| Formula | Space group | Theory | Ca 3d PDOS at E_F (states/eV/Ca atom) | Cu 3d PDOS at E_F (states/eV/Cu atom) |
|---|---|---|---|---|
| CaMg2Cu | Cmcm, no. 63 | r2SCAN | 0.62 | 0.049 |